{"formula": "α-cristobalite SiO₂(101) with a single-silanol density of 4.9 nm⁻²", "case": "band of the bend of CH bonded to two C and Hf (mixed with the C-C stretch of CH bonded to two C and Hf; the highest in wavenumber of 5 such; 2 modes per cell) at the reacting site after the step O-Hf(C5H5)(NMe2)(OH)* + H2O → O-Hf(C5H5)(OH)2* + HNMe2 (earlier: HfCp(NMe2)3 binds at O-H and loses NMe2 as HNMe2, then H2O replaces the grafted group's NMe2 with OH, releasing HNMe2), 1.6 nm² surface cell", "xc": "rev-vdW-DF2", "remark": "not checked against measurements; the product may have lower forms", "infrared intensity (per cell, field normal to the surface) [km/mol]": 0.9}